DFT results

Formula; Space group; System; Theory; Remark; Result
CaReF6; R-3; +1% biaxial strain in the (11-20) plane; HSEsol; -; volume 18.2 Å³/atom
NH4Br; Imm2; -; HSE06; doubtful: the pseudopotential, basis or grid may have caused an error; calculated smallest direct gap 7.243 eV
B6P2AsSb3; P3m1; -; evGW0@r2SCAN; -; calculated smallest direct gap 1.475 eV
V4I3Br5; Cm; -; r2SCAN+D3(BJ); not the ground state; "density 4.793 g/cm³; mean distance to the nearest neighbour 2.691 Å; lattice constant a 13.49 Å; lattice constant b 7.826 Å; lattice constant c 6.466 Å; β of the conventional cell 92.41 °"